Q: What does r2SCAN+rVV10 with HSE06 band edges give for the interface between Tl(0001) and scheelite-structured CaMoO$_4$(001)?
A: The electron barrier is 0.49 eV.

Q: What does r2SCAN+rVV10 with HSE06 band edges give for the orthorhombic Pd$_3$S(110)/cubic Cu$_3$VSe$_4$(110) contact (remark: this method failed a lab check: a barrier's change between two metals on one substrate)?
A: The electron barrier is 0.87 eV and the hole barrier is 0.83 eV.

Task: estimate the r2SCAN+rVV10 with HSE06 band edges result for the cubic Nb$_3$Au(100)/tetragonal Ba$_4$As$_2$O(001) contact (remark: this method failed a lab check: a barrier's change between two metals on one substrate).
Answer: electron barrier 0.07 eV and hole barrier 1.06 eV

Q: What does r2SCAN with HSE06 band edges give for the Ni$_2$Ge/N-terminated diamond(001) interface (remark: this method failed its lab check)?
A: The electron barrier is 2.83 eV and the hole barrier is 2.47 eV.

Q: What does r2SCAN+rVV10 with HSE06 band edges give for the tetragonal MoSi$_2$(001)/monoclinic HfO$_2$(10$\bar{1}$) contact (remark: this method failed a lab check: a barrier's change between two metals on one substrate)?
A: The electron barrier is 1.71 eV and the hole barrier is 3.96 eV.

Q: What does r2SCAN+rVV10 with HSE06 band edges give for P213 PtAl(100) on Pnma SrY2O4(001) (remark: this method failed a lab check: a barrier's change between two metals on one substrate)?
A: The electron barrier is 1.82 eV and the hole barrier is 3.48 eV.

Q: What does r2SCAN+rVV10 with HSE06 band edges give for the monoclinic Ni$_3$Sn$_4$(001)/orthorhombic In$_4$Se$_3$(010) contact (remark: this method failed a lab check: a barrier's change between two metals on one substrate)?
A: The electron barrier is 0.52 eV and the hole barrier is 0.11 eV.

Q: What does r2SCAN with HSE06 band edges give for the Pt$_2$Ga$_3$/Si(111) interface (remark: this method failed its lab check)?
A: The electron barrier is 0.72 eV and the hole barrier is 0.40 eV.

Q: What does r2SCAN with HSE06 band edges give for the Ru$_2$P/GaSb(110) interface (remark: this method failed its lab check)?
A: The electron barrier is 0.31 eV and the hole barrier is 0.22 eV.

Q: What does r2SCAN with HSE06 band edges give for the ScB$_2$/AlN(10$\bar{1}$0) interface (remark: this method failed its lab check)?
A: The electron barrier is 1.73 eV and the hole barrier is 3.88 eV.

Task: estimate the r2SCAN+rVV10 with HSE06 band edges result for the interface between Sn(100) and lithiophosphate-structured Li$_3$PO$_4$(110).
Answer: electron barrier 4.75 eV

Task: estimate the r2SCAN+rVV10 with HSE06 band edges result for the cubic Ra(110)/cubic AlSb(110) contact (remark: this method failed a lab check: a barrier's change between two metals on one substrate).
Answer: electron barrier 0.94 eV and hole barrier 0.62 eV

Q: What does r2SCAN meta-GGA give for substitutional Co on the Ni site at the NiGe(001)/Ge(001) interface (1.03×10¹⁴ per cm²) (remark: the Fermi level reaches a band edge; an idealized interface; this method failed its lab check)?
A: The electron barrier is 0.38 eV and the hole barrier is -0.03 eV.

Q: What does r2SCAN+rVV10 with HSE06 band edges give for the cubic TiRu(110)/orthorhombic YF$_3$(010) contact (remark: this method failed a lab check: a barrier's change between two metals on one substrate)?
A: The electron barrier is 3.24 eV and the hole barrier is 7.07 eV.

Q: What does r2SCAN+rVV10 with HSE06 band edges give for the interface between CoAl(110) and valentinite-structured Sb$_2$O$_3$(100)?
A: The electron barrier is 1.23 eV.

Task: estimate the r2SCAN with HSE06 band edges result for the Y$_3$Au$_2$/AlAs(001) interface (remark: this method failed its lab check).
Answer: electron barrier 0.24 eV and hole barrier 1.75 eV